Calculated properties

Calculations on Ga6Al3As5TeSb3 [P31m] (middle pair) with SCAN+rVV10 (remark: doubtful: it includes the strain energy of another functional's geometry) yield an interaction energy of the pair (negative for attraction) of -0.013 eV.